PBEsol run on AlCl3, sheet, +3% biaxial strain in its plane (remark: without LO-TO splitting) finished: top optical phonon = 481 cm⁻¹
rigid-ion Morse (force field) run on magnesium zinc oxide (Mg₄Zn₃O₇) in R3̄m finished: elastic constant C44 = 102.1 GPa, Poisson's ratio (Hill average) = 0.251, longitudinal speed of sound in a polycrystal = 7.856 km/s, transverse speed of sound in a polycrystal = 4.529 km/s, elastic Debye temperature = 711.4 K
PBEsol run on ordered In₀.₅Ga₀.₅P₀.₇₅Sb₀.₂₅ in Pm, lattice fixed to that of In₂Ga₂As₃Sb (remark: doubtful) finished: density of states within about 0.2 eV of the Fermi level = 0.020 states/eV per atom
SevenNet-l3i5 (machine-learned potential) run on intermetallic Zr₂Au₃In₃ in Amm2 finished: energy of formation = -0.33 eV per atom